Crystal, Symmetry, Method, Mean atomic volume [Å³/atom]
ZrCo4Ge6, I-42m, PBEsol, 14